First-principles data

| Crystal | System | Functional | net atomic charge of Rh in the first product by Hirshfeld partitioning [e] | r(N–H) for the bond formed in the second product [angstrom] | N-H Mayer BO (bond formed, product 2) | Hirshfeld partial charge q(N) in the second product [e] |
|---|---|---|---|---|---|---|
| gas-phase abstraction reaction between Rh(Me-amd)(CO)2 and NH2 producing Rh(CH3NC(CH3)NCH2)(CO)2 plus NH3 | Me-amd: N,N'-dimethylacetamidinate | ωB97X-D3(BJ) | 0.19 | 1.01 | 1.00 | -0.33 |